First-principles data

## an O vacancy near the interface of SiO2 on the polar faces of 4H-SiC (model 3), 0.6 Å into the amorphous SiO2 from interface 2, the C face, (000-1), of 4H-SiC against SiO2, total charge 0, reaction: Si-C + H2 → Si-H + H-C
r2SCAN results
remark: one path at one site in one model; may include a change elsewhere in the stack; only H's modes are counted; not checked against measurements
ΔZPE of the forward barrier for H: 0.078 eV
ΔZPE of the forward barrier for D: 0.055 eV
zero-point vibrational energy correction to the reverse activation barrier, ordinary hydrogen (¹H): -0.127 eV
zero-point vibrational energy correction to the reverse activation barrier, deuterium isotope: -0.090 eV
ΔE_ZPE (reaction, H): 0.205 eV
change in reaction energy due to zero-point energy, deuterated: 0.145 eV

## a Ga dangling bond (backed by two As and one O) near the interface of Al2O3 on Ga-terminated GaAs(001), 0.8 Å into the GaAs from interface 1, the upper cation-terminated (001) face of GaAs against Al2O3, total charge 0, reaction: among the atoms of Ga• + HF, a step that breaks As-Ga, Al-O and F-H and forms Al-F
r2SCAN results
remark: one path at one site in one model; a more direct path may be much lower; the start is hardly a minimum; only H's modes are counted, with one too many at the saddle; not checked against measurements
ΔZPE of the forward barrier for H: -0.020 eV
ΔZPE of the forward barrier for D: -0.014 eV
zero-point vibrational energy correction to the reverse activation barrier, ordinary hydrogen (¹H): -0.068 eV
zero-point vibrational energy correction to the reverse activation barrier, deuterium isotope: -0.048 eV
ΔE_ZPE (reaction, H): 0.048 eV
change in reaction energy due to zero-point energy, deuterated: 0.034 eV

## Si dangling bond back-bonded to three O atoms near the interface of SiO2 on Si0.5Ge0.5(001) strained to Si, 3.6 Å into the amorphous SiO2 from interface 2, total charge 0, reaction: Si• + H2S → Si-SH + H
r2SCAN results
remark: one path at one site in one model; an end point may not be fully relaxed; only H's modes are counted, with one too many at the saddle; not checked against measurements
ΔZPE of the forward barrier for H: -0.149 eV
ΔZPE of the forward barrier for D: -0.105 eV
zero-point vibrational energy correction to the reverse activation barrier, ordinary hydrogen (¹H): 0.023 eV
zero-point vibrational energy correction to the reverse activation barrier, deuterium isotope: 0.017 eV
ΔE_ZPE (reaction, H): -0.172 eV
change in reaction energy due to zero-point energy, deuterated: -0.122 eV

## near-interface C dangling bond with three Si back-bonds at Al2O3/4H-SiC(0001), 0.9 Å into the 4H-SiC from interface 2, the C face, (000-1), of 4H-SiC against Al2O3, total charge +1, reaction: C-H → bare C + H in a nearby bond
r2SCAN results
remark: one path at one site in one model; the bonds that change differ from those named; only H's modes are counted; the same calculation in HSE06 missed its lab check
ΔZPE of the forward barrier for H: -0.145 eV
ΔZPE of the forward barrier for D: -0.103 eV
zero-point vibrational energy correction to the reverse activation barrier, ordinary hydrogen (¹H): -0.127 eV
zero-point vibrational energy correction to the reverse activation barrier, deuterium isotope: -0.090 eV
ΔE_ZPE (reaction, H): -0.019 eV
change in reaction energy due to zero-point energy, deuterated: -0.013 eV

## O vacancy near the interface of SiO2 on strain-relaxed Si0.25Ge0.75(001), 0.1 Å into the Si0.25Ge0.75 from interface 1, total charge 0, reaction: Si-Si + HF → Si-F + H-Si
r2SCAN results
remark: one path at one site in one model; an end point may not be fully relaxed; the path dips below its start; the path dips below its end; only H's modes are counted; not checked against measurements
ΔZPE of the forward barrier for H: -0.145 eV
ΔZPE of the forward barrier for D: -0.103 eV
zero-point vibrational energy correction to the reverse activation barrier, ordinary hydrogen (¹H): -0.092 eV
zero-point vibrational energy correction to the reverse activation barrier, deuterium isotope: -0.065 eV
ΔE_ZPE (reaction, H): -0.053 eV
change in reaction energy due to zero-point energy, deuterated: -0.037 eV

## the reaction Rh(acac)3* → Rh(acac)2* + acac* on Al/Rh-terminated RhAl(110), acac: acetylacetonate
rev-vdW-DF2 results
remark: the barrier may be far too high, as the path may not begin at the reactant's lowest pose; DFT didn't follow the whole path
ZPE correction to E_a,fwd: -0.05 eV

## regular Si-O bond near the HfO2/Si(001) interface, 0.4 Å into the Si from interface 1, the upper (001) face of Si against HfO2, total charge 0, reaction: Si-O + H2O → Si-OH + H-O
r2SCAN results
remark: one path at one site in one model; the bonds that change differ from those named; only H's modes are counted, with one too many at the saddle; not checked against measurements
ΔZPE of the forward barrier for H: -0.080 eV
ΔZPE of the forward barrier for D: -0.056 eV
zero-point vibrational energy correction to the reverse activation barrier, ordinary hydrogen (¹H): -0.047 eV
zero-point vibrational energy correction to the reverse activation barrier, deuterium isotope: -0.033 eV
ΔE_ZPE (reaction, H): -0.033 eV
change in reaction energy due to zero-point energy, deuterated: -0.023 eV

## O vacancy near the SiO2/polar-Al0.25Ga0.75N interfaces, 1.0 Å into the amorphous SiO2 from interface 1, the metal face, (0001), of Al0.25Ga0.75N against SiO2, total charge +2, reaction: H in the O vacancy + H on a nearby anion → the vacancy + H2
r2SCAN results
remark: one path at one site in one model; the H2 is bound to the site; only H's modes are counted, with one too many at the saddle; not checked against measurements
ΔZPE of the forward barrier for H: -0.086 eV
ΔZPE of the forward barrier for D: -0.061 eV
zero-point vibrational energy correction to the reverse activation barrier, ordinary hydrogen (¹H): -0.006 eV
zero-point vibrational energy correction to the reverse activation barrier, deuterium isotope: -0.004 eV
ΔE_ZPE (reaction, H): -0.080 eV
change in reaction energy due to zero-point energy, deuterated: -0.057 eV